First-principles data

Calculations on SrGd2Al2O7 (space group I4/mmm) with r2SCAN yield a heat of formation of -3.51 eV atom⁻¹.
With r2SCAN+U, we obtain for dorallcharite (TlFe3S2O14H6) a heat of formation of -1.46 eV atom⁻¹.
Calculations on ZnSr2AsN (space group P21/m) with r2SCAN yield a heat of formation of -1.00 eV atom⁻¹.
Calculations on Ba6HfO8 (space group Fm-3m) with r2SCAN yield a heat of formation of -3.00 eV atom⁻¹.
With r2SCAN, we obtain for TaCu3Te2S2 (space group Cmm2) a heat of formation of -0.52 eV atom⁻¹.
With r2SCAN, we obtain for AgBaSF (space group P4/nmm) a heat of formation of -2.27 eV atom⁻¹.
With r2SCAN+U+rVV10, we obtain for NiO2H2 (space group P-3m1) a heat of formation of -1.16 eV atom⁻¹. As measured, it has a formation enthalpy of -544 kJ/mol, or -1.13 eV/atom (trigonal, 298 K).
With r2SCAN, we obtain for Cu2SrF8 (space group I422) a heat of formation of -2.31 eV atom⁻¹.
With r2SCAN, we obtain for MoSc2BiO8 (space group Cmmm) a heat of formation of -2.53 eV atom⁻¹.
With r2SCAN, we obtain for Sr3BO3As (space group P63/mmc) a heat of formation of -2.60 eV atom⁻¹.
With r2SCAN, we obtain for Sn5Cu6 (space group C2/c) a heat of formation of 0.02 eV atom⁻¹. In experiments on Sn5Cu6 (C2/c), the formation enthalpy is -77.4 kJ/mol (η', 298 K).
With r2SCAN, we obtain for Cu4NaAs2 (space group R-3m) a heat of formation of -0.19 eV atom⁻¹.
Calculations on KScS2 (space group R-3m) with r2SCAN yield a heat of formation of -2.03 eV atom⁻¹.
Calculations on T′-Pr2CuO4 (space group I4/mmm) with r2SCAN yield a heat of formation of -2.78 eV atom⁻¹.
With r2SCAN, we obtain for DyLiO2 (space group Pnma) a heat of formation of -3.20 eV atom⁻¹.
Calculations on Y2O2CN2 (space group P63/mmc) with r2SCAN yield a heat of formation of -2.40 eV atom⁻¹.
With r2SCAN+U, we obtain for VCa2O4 (space group I-42d) a heat of formation of -2.99 eV atom⁻¹.
Calculations on PrY3S6 (space group P21/m) with r2SCAN yield a heat of formation of -2.42 eV atom⁻¹.
With r2SCAN, we obtain for ZrMnSr2S5 (space group Cmc21) a heat of formation of -1.94 eV atom⁻¹.
Calculations on Zr2MgO5 (space group Cmcm) with r2SCAN yield a heat of formation of -3.50 eV atom⁻¹.
Calculations on Na3BN2 (space group P21/c) with r2SCAN yield a heat of formation of -0.65 eV atom⁻¹.
With r2SCAN, we obtain for LaIr2O6 (space group P-31m) a heat of formation of -1.66 eV atom⁻¹.
With r2SCAN, we obtain for Ca2B2O5 (space group P21/c) a heat of formation of -3.07 eV atom⁻¹. In the lab, it shows a formation enthalpy of -2734.4 kJ/mol, or -3.1489 eV/atom (298 K).
Calculations on Cr3AlZn2S8 (space group R-3m) with r2SCAN yield a heat of formation of -1.11 eV atom⁻¹.
Calculations on Cu2O(SeO3) (space group P21/c) with r2SCAN yield a heat of formation of -0.79 eV atom⁻¹.
Calculations on TiFeLaCaO6 (space group Pc) with r2SCAN+U yield a heat of formation of -3.14 eV atom⁻¹.
With r2SCAN+U, we obtain for FeCu2Ba2F12 (space group P-1) a heat of formation of -2.90 eV atom⁻¹.
Calculations on Ti7Sr2O16 (space group R-3) with r2SCAN yield a heat of formation of -3.31 eV atom⁻¹.
Calculations on KZn(BH4)Cl2 (space group P21/m) with r2SCAN yield a heat of formation of -0.77 eV atom⁻¹.
With r2SCAN+rVV10, we obtain for SnZnAg2Te2S2 (space group Fmm2) a heat of formation of -0.30 eV atom⁻¹.
Calculations on SnHgAs2 (space group I-42d) with r2SCAN+rVV10 yield a heat of formation of -0.04 eV atom⁻¹.
Calculations on LiSbF6 (space group R-3) with r2SCAN yield a heat of formation of -2.74 eV atom⁻¹.